First-principles data

| crystal | space group | method | result |
|---|---|---|---|
| Mg₂Rh₃Si (magnesium rhodium silicide) | R3̄m, rhombohedral | DFT (r2SCAN) | density 7.00 g/cm³; energy above competing phases 166 meV/atom; cohesive energy 4.67 eV/atom; states at Fermi level 0.60 per eV per atom |
| RbLiWO₄ (rubidium lithium tungsten oxide) | Pc, monoclinic | DFT (r2SCAN) | density 4.25 g/cm³; energy above competing phases -10 meV/atom; cohesive energy 5.50 eV/atom |